DD-PBE0 gives interstitial hydrogen in amorphous indium gallium oxide (In:Ga = 2:1) (Fermi energy at E$_{C}$, chemical potential set by ½H$_{2}$) (remark: a learned potential made the glass; the activation energy is too high, to judge by measurements) a standard deviation over samples of the lowest formation energy plus long-range migration barrier (charge +1) of 0.10 eV.